DFT results

| Formula | Case | Functional | Remark | Result |
|---|---|---|---|---|
| SiO2 (amorphous, surface OH: 4.1 nm⁻²) | band of the Si-H stretch of SiH bonded to two Cl and O (one mode per cell) at the reacting site before the step O-SiHCl2* + H2O → O-SiHCl(OH)* + HCl (earlier: SiHCl3 binds at O-H and loses Cl as HCl), lateral cell size 1.5 nm² | rev-vdW-DF2 | not checked against measurements; one small patch, and a learned potential made the glass | IIR per cell (E ⊥ surface) 8.2 km/mol |
| otherwise H-covered Si(001)-2×1 | band of the umbrella of GeH3 bonded to Ge (mixed with the umbrella of GeH3 bonded to Si; one mode per cell) at the reacting site after the step Ge2H6(g) → GeH3* + GeH3* (at neighbouring atoms of two dimers in one row (bare Si and bare Ge)), 2.4 nm² cell | PBEsol | not checked against measurements; the product may have lower forms; rough, from few k-points | integrated IR absorption intensity per cell, summed over both in-plane polarisations 12 km/mol |
| (0001) surface of β-Si3N4 bearing 6.0 NH2 and 6.0 NH per square nanometer | band of the rock of CH3 bonded to N (mixed with the antisymmetric deformation of CH3 bonded to N; the highest in wavenumber of 3 such; 2 modes per cell) at the reacting site after the step N-H* + SiMe2(NMe2)2 → N-SiMe(NMe2)2* + CH4, lateral cell size 1.5 nm² | rev-vdW-DF2 | not checked against measurements; the product may have lower forms | IIR per cell (E ⊥ surface) 19 km/mol |
| α-Al2O3(0001) (hydroxylated, bridging OH: 15.3 nm⁻²) | band of the O-H stretch of weakly hydrogen-bonded OH bonded to two Al (mixed with the O-H stretch of hydrogen-bonded OH bonded to two Al; one mode per cell) at the reacting site before the step O-H* + O-MoF5* → (O)2MoF4* + HF (earlier: MoF6 binds at O-H and loses F as HF), lateral cell size 1.4 nm² | PBEsol | not checked against measurements | IIR per cell (E ⊥ surface) 16 km/mol |